Simulation summary

Formula; System; Functional; Remark; Molecular adsorption energy, E(surface + molecule) − E(surface) − E(molecule) [eV]
pristine TiN(100); "bis(ethylcyclopentadienyl)ruthenium adsorbed on a full inhibitor layer of imidazole (bound by imidazole → C3H3N2* + ½ H2; 3.9 per nm²), 1.78 nm² surface unit cell"; r2SCAN+rVV10; not checked against measurements; -0.90
clean (110) facet of W; "H2 adsorbed on a full inhibitor layer of pyrrole (bound by pyrrole → C4H4N* + ½ H2; 4.7 per nm²), 1.48 nm² surface unit cell"; r2SCAN+rVV10; this method missed its lab check on layers' densities and losses; -0.27
bare Ru(0001); "RuO4 adsorbed on a full inhibitor layer of octylphosphonic acid (bound by OctPO3H2 → PC8H18O3* + ½ H2; 5.7 per nm²), 1.57 nm² cell"; rev-vdW-DF2//r2SCAN+rVV10; "not checked against measurements; includes a rearrangement of the surface"; -0.81
amorphous HfO2 with 6.7 OH per nm²; "(cyclopentadienyl)tris(dimethylamido)hafnium adsorbed on a full inhibitor layer of 1-octanethiol (bound by OctSH + OH* → C8H17S* + H2O; 4.2 per nm²), 1.19 nm² cell"; HSE06-D3(BJ)//r2SCAN+rVV10; "not checked against measurements; one patch of a glass that a learned potential made"; -0.67
clean (111) facet of Cu; "dicarbonyl(cyclopentadienyl)cobalt adsorbed on a full inhibitor layer of acetic acid (bound by AcOH → C2H3O2* + ½ H2; 6.7 per nm²), 1.48 nm² surface unit cell"; rev-vdW-DF2//r2SCAN+rVV10; not checked against measurements; -0.37
amorphous SiO2 with 4.1 OH/nm²; "tricarbonyl(trimethylenemethane)ruthenium adsorbed on a full inhibitor layer of 1,3-diisopropylimidazol-2-ylidene (bound by IiPr + H* → C9H17N2*; 0.7 per nm²), 1.45 nm² surface unit cell"; HSE06-D3(BJ)//r2SCAN+rVV10; "not checked against measurements; one patch of a glass that a learned potential made; the slab has a lower form"; -0.70
wurtzite CoO(0001) with 5.7 bridging OH per nm² (a model of cobalt's native oxide), carrying the product of Ru(EtCp)2 → C14H17Ru* + H* (by C-H scission, and then H2O leaves to the gas, taking the surface's OH with it); H2 adsorbed, 1.40 nm² cell; HSE06-D3(BJ)//r2SCAN+rVV10; "not checked against measurements; the precursor's own reaction is doubtful"; -0.12